(10-10) hexagonal Al6Ga2Co surface in P-62m, #189, thickness t = 5.9 Å by LDA => D(E) averaged from about 0.2 eV below to about 0.2 eV above E_F 0.534 states/eV per atom
(100) tetragonal NiIrCaP2 surface in I-4m2, #119, thickness t = 5.9 Å by HSE => D(E) averaged from about 0.2 eV below to about 0.2 eV above E_F 0.288 states/eV per atom
tetragonal Zr4HfC4N in I4/mmm, #139 by GGA-PBEsol => D(E) averaged from about 0.2 eV below to about 0.2 eV above E_F 0.169 states/eV per atom
(100) tetragonal RhFe2Cr surface in I4/mmm, #139, thickness t = 3.6 Å by HSE => D(E) averaged from about 0.2 eV below to about 0.2 eV above E_F 0.428 states/eV per atom, electron spin polarization in an energy window around E_F 25.21 %, maximum atom-resolved spin moment 3.312 μB
ZrB2, (10-11) film, about 13 Å thick, with Ti for the outermost Zr by r²SCAN => D(E) averaged from about 0.2 eV below to about 0.2 eV above E_F 0.223 states/eV per atom
IrPd2Zn5 in I4/mmm by HSE => D(E) averaged from about 0.2 eV below to about 0.2 eV above E_F 0.202 states/eV per atom
(11-20) hexagonal AlGaBa surface in P-6m2, #187, thickness t = 4.4 Å by PBEsol+D3(BJ) (remark: doubtful) => D(E) averaged from about 0.2 eV below to about 0.2 eV above E_F 0.552 states/eV per atom
BaMg2Au in R3m, (11-20) surface, 9.6 Å film by GGA-PBEsol => D(E) averaged from about 0.2 eV below to about 0.2 eV above E_F 0.771 states/eV per atom
Al2NiPd6, film, in (001) orientation,, t_film ≈ 12 Å, surface ∥ parent {110}_tet, Ga replacing the outermost Al by GGA-PBEsol => D(E) averaged from about 0.2 eV below to about 0.2 eV above E_F 0.683 states/eV per atom
(110) tetragonal PdMoTa2 surface in P4/mmm, #123, thickness t = 9.1 Å by GGA-PBEsol (remark: doubtful) => D(E) averaged from about 0.2 eV below to about 0.2 eV above E_F 0.725 states/eV per atom
TaCo3 in I4/mmm, (100) surface, 5.4 Å film by r²SCAN => D(E) averaged from about 0.2 eV below to about 0.2 eV above E_F 0.630 states/eV per atom, electron spin polarization in an energy window around E_F -25.25 %, maximum atom-resolved spin moment 1.837 μB
B19 TiPt in Pmma by HSE => D(E) averaged from about 0.2 eV below to about 0.2 eV above E_F 0.657 states/eV per atom, mean Fermi speed 4.507 10⁵ m/s
(001) orthorhombic CrHfP surface in Pnma, #62, thickness t = 14.9 Å by LDA => D(E) averaged from about 0.2 eV below to about 0.2 eV above E_F 0.849 states/eV per atom, electron spin polarization in an energy window around E_F 21.68 %, maximum atom-resolved spin moment 0.681 μB
(010) orthorhombic GaIn2Ba surface in Amm2, #38, thickness t = 12.6 Å by GGA-PBEsol => D(E) averaged from about 0.2 eV below to about 0.2 eV above E_F 0.452 states/eV per atom
monoclinic NbRhSe2Te2 in Pm, #6 by r2SCAN+rVV10 => D(E) averaged from about 0.2 eV below to about 0.2 eV above E_F 0.144 states/eV per atom
LaYS2 in R-3m, (11-20) surface, 7.9 Å film by rev-vdW-DF2 => D(E) averaged from about 0.2 eV below to about 0.2 eV above E_F 0.738 states/eV per atom